DFT results

Q: What does r2SCAN+rVV10 give for the etch step *MoCl4 + *Cl → MoCl5(g) (the Mo is an adatom, and takes Cl from the terrace) on Mo(110) with 3.6×10¹⁴ cm⁻² Cl adsorbed on the terrace (1.12 nm² cell) (remark: not checked against measurements; the open-shell product is less sure)?
A: The overall reaction energy to the desorbed products is 7.88 eV.

Q: What does ωB97M-V//r2SCAN+rVV10 give for the reaction [C4H10O3P]* + Ru(tmm)(CO)3 → [C4H10O3P]Ru(tmm)(CO)2* + CO (Ru(tmm)(CO)3 = tricarbonyl(trimethylenemethane)ruthenium) at a full inhibitor layer of butylphosphonic acid (bound by BuPO3H2 + OH* → PC4H10O3* + H2O; 0.7 per nm²) on methylated amorphous SiO2 (a model of SiOCH), with 2.8 Si-CH3 and 1.4 OH per nm² (1.45 nm² cell) (remark: not checked against measurements; one patch of a glass that a learned potential made; the slab may have a lower form)?
A: The final-state energy with products adsorbed, relative to reactants at infinite separation is 0.77 eV and the reaction energy between isolated reactants and isolated products is 0.80 eV.

Q: What does r2SCAN+rVV10//rev-vdW-DF2 give for CCHCHCC(ads) → CCHCHC(ads) + C(ads) on Ru(10-11) (remark: not checked against measurements)?
A: The ΔE_r (each adsorbed species calculated separately) is -1.35 eV.

Q: What does RPBE//r2SCAN+rVV10 give for the etch step *OH + *OH → *O + H2O(g) (H2O forming from OH and a neighbouring OH; once the site has reacted with 2 HF) on bare TiO2-terminated tetragonal SrTiO3(001) (1.21 nm² cell) (remark: not checked against measurements; the initial surface may have a lower form)?
A: The overall reaction energy to the desorbed products is 0.55 eV and the reaction energy to the adsorbed products, before desorption is 0.63 eV.

Task: estimate the RPBE//rev-vdW-DF2 result for *SiH2F → *SiH2 + *F on NbSi2(10-12) (Si-terminated) (remark: not checked against measurements).
Answer: ΔE_r (each adsorbed species calculated separately) -0.07 eV

Task: estimate the rev-vdW-DF2 result for the reaction Al(N(CH3)2)2(Cp)* → Al(N(CH3)2)2* + (Cp)* on Al-terminated Al3Ta(110) (remark: this method puts whole depositions too far uphill).
Answer: ΔE_r (each adsorbed species calculated separately) 0.10 eV

Task: estimate the rev-vdW-DF2//r2SCAN+rVV10 result for the etch step (*Si)3Si• + BCl3(g) → (*Si)3SiCl + BCl2(g) (the dangling bond taking Cl from BCl3) on Si(111), with one H on each top Si atom (1.15 nm² cell) (remark: not checked against measurements).
Answer: ΔE_rxn with reactants and products at infinite separation 0.80 eV, reaction energy from separated reactants to adsorbed products 0.56 eV and energy required to desorb the volatile reaction product 0.24 eV

Q: What does r2SCAN+rVV10//rev-vdW-DF2 give for CH3C(a) → CH3(a) + C(a), CoAl(110), Al/Co termination (remark: not checked against measurements; the slab's lower magnetic state isn't used)?
A: The ΔE_r (each adsorbed species calculated separately) is 0.48 eV.

Task: estimate the rev-vdW-DF2 result for NH3* decomposition to NH2* and H* on the (111) face of rhodium carrying 1.3 acetylacetonate groups per square nanometer (1.57 nm² cell, acac: acetylacetonate) (remark: not checked against measurements).
Answer: ΔE_r (each adsorbed species calculated separately) 0.26 eV

Task: estimate the RPBE//rev-vdW-DF2 result for CH3C(O)2CHC(CH3)O* → acac* + O* on the Co(0001) surface (acac: acetylacetonate) (remark: not checked against measurements).
Answer: ΔE_r (each adsorbed species calculated separately) -0.77 eV

Q: What does optB88-vdW//rev-vdW-DF2 give for dissociation of adsorbed C2H2 into 2 adsorbed CH on the Ni/Si-terminated NiSi(111) surface (remark: not checked against measurements)?
A: The ΔE_r (each adsorbed species calculated separately) is 0.20 eV.

Q: What does r2SCAN+rVV10//rev-vdW-DF2 give for breakdown of AlH(CH3)2F already adsorbed on Al/Ir-terminated IrAl(110) into AlH(CH3)F* and CH3* (remark: this method puts whole depositions too far uphill; a bond is so stretched that an adsorbate may be little more than its pieces)?
A: The ΔE_r (each adsorbed species calculated separately) is -0.26 eV.

Q: What does rev-vdW-DF2//r2SCAN+rVV10 give for the etch step *WCl5 + *Cl → WCl6(g) (the W is an adatom, and takes Cl from the terrace) on W(110) with 0.9×10¹⁴ cm⁻² Cl adsorbed on the terrace (1.13 nm² cell) (remark: not checked against measurements; the initial surface has a lower form)?
A: The overall reaction energy to the desorbed products is 6.70 eV and the reaction energy with the product kept adsorbed in its lowest-energy geometry found is 3.65 eV.

Task: estimate the rev-vdW-DF2 result for the reaction CH2CHCCH* → CH2CHCC* + H* on Cu(111) (remark: not checked against measurements).
Answer: ΔE_r (each adsorbed species calculated separately) 0.41 eV

Q: What does r2SCAN+rVV10//rev-vdW-DF2 give for the reaction COH* → OH* + C* on Al-terminated Al3Ti(110) (remark: not checked against measurements)?
A: The ΔE_r (each adsorbed species calculated separately) is -1.44 eV.

Q: What does RPBE//rev-vdW-DF2 give for Ti(NH)Br3* → Ti(HBr)NBr2* on N/Ti-terminated TiN(100) (remark: this method puts whole depositions too far uphill; a bond is so stretched that an adsorbate may be little more than its pieces)?
A: The ΔE_r (each adsorbed species calculated separately) is 2.18 eV.